Compound, Space group, Case, Functional, Remark, Average DOS within approximately ±0.4 eV of the Fermi level [states/eV per atom]
half-Heusler MgPdSb, F-43m, "Sn substituting for Sb, 7.69% Sn", DFT (PBEsol), -, 0.393
Ta₃RuSe₈, "Cm, #8", "arsenic replacing selenium (site 2 of 4), 1 in 16", rVV10, doubtful: it relaxed to a cell whose proportions differ from the given one's by over 8%, 0.472